Formula, Symmetry, Case, Theory, Remark, Substitution energy [eV]
phi-Al10Mn3, -, "aluminum-site silicon (Si(Al)) (13-fold site), 1 of 20 replaced", DFT (r2SCAN), -, 0.56
Mo3TiSe2Te6, "P3m1, no. 156", "tellurium-site phosphorus (P(Te)) (site 1 of 6), 1 of 18 replaced", PET-OMat-S (machine-learned potential), doubtful: it includes the strain energy of another functional's geometry, 0.44
MnCu2GeS4, "I-42m, no. 121", "copper-site cadmium (Cd(Cu)), 1 of 8 replaced", r²SCAN+rVV10, doubtful: it includes the strain energy of another functional's geometry, 0.53
Ta3B4, "Immm, no. 71", "tantalum-site iron (Fe(Ta)) (7-fold site), 1 of 15 replaced", SevenNet-0 (machine-learned potential), -, 1.71